crystal & space group & case & theory & remark & result \\
\hline
rhombohedral Pb$_2$CGe & R3m, rhombohedral & lattice parameters set to Sn$_2$CGe values & r2SCAN & - & electronic density of states near the Fermi level (within about 0.2 eV) 0.187 states/eV per atom; mean carrier speed at the Fermi energy 5.511 10⁵ m/s \\
rhombohedral Hf$_2$Nb$_3$N$_5$ & R-3m, rhombohedral & lattice parameters set to Hf$_2$Zr$_3$N$_5$ values & PW91 & doubtful & electronic density of states near the Fermi level (within about 0.2 eV) 0.427 states/eV per atom \\
rhombohedral InGaO$_3$ & R3m, rhombohedral & - & RPBE & doubtful & electronic density of states near the Fermi level (within about 0.2 eV) 0.086 states/eV per atom \\
rhombohedral GeSi$_7$ & R3, rhombohedral & -4.5% biaxial (0001) strain at constant perpendicular cell length & LDA & - & electronic density of states near the Fermi level (within about 0.2 eV) 0.168 states/eV per atom \\
rhombohedral TiTaCSi & R3m, rhombohedral & 1.5 GPa & PBE & - & electronic density of states near the Fermi level (within about 0.2 eV) 0.581 states/eV per atom; mean carrier speed at the Fermi energy 4.396 10⁵ m/s \\
NbMo & Cmmm & -1% biaxial strain in the (001) plane & LDA & - & electronic density of states near the Fermi level (within about 0.2 eV) 0.576 states/eV per atom; mean carrier speed at the Fermi energy 8.281 10⁵ m/s; energy difference ΔE with respect to the unstrained lattice 3.962 meV per atom; average of the two in-plane principal stresses (tension taken as positive) -3.690 GPa \\
monoclinic copper indium selenide (CuInSe$_2$) & C2/m, monoclinic & - & PBE & - & electronic density of states near the Fermi level (within about 0.2 eV) 0.432 states/eV per atom; mean carrier speed at the Fermi energy 4.392 10⁵ m/s \\
monoclinic MoWB$_8$ & C2/m, monoclinic & +1.2% uniaxial deformation along [001] & PBEsol & - & electronic density of states near the Fermi level (within about 0.2 eV) 0.098 states/eV per atom; energy difference ΔE with respect to the unstrained lattice 2.378 meV per atom; applied uniaxial stress (σ > 0 for tension) 7.548 GPa \\
Ge3Si2C & Imm2 & at 5 GPa & PBE+D3(BJ) & - & electronic density of states near the Fermi level (within about 0.2 eV) 0.089 states/eV per atom \\
orthorhombic GeVCSn & Pmm2, orthorhombic & lattice parameters set to GeSiCSn values & optB86b-vdW & - & electronic density of states near the Fermi level (within about 0.2 eV) 0.612 states/eV per atom; mean carrier speed at the Fermi energy 3.838 10⁵ m/s \\
cubic MgZn & Pm-3m, cubic & - & PBE & - & electronic density of states near the Fermi level (within about 0.2 eV) 0.329 states/eV per atom; mean carrier speed at the Fermi energy 13.01 10⁵ m/s; relative total energy (P63/mmc phase taken as zero) 4.89 meV per atom \\
trigonal Zr$_3$SSe$_4$Te & P3m1, trigonal & - & r2SCAN & - & electronic density of states near the Fermi level (within about 0.2 eV) 0.130 states/eV per atom \\